Calculated properties

Compound & Symmetry & Case & Theory & Volume [Å³/atom] \\
\hline
Hf2MoCo6Al3 & P4/mmm & +3.6% biaxial strain in the (001) plane & DFT (PBEsol) & 13 \\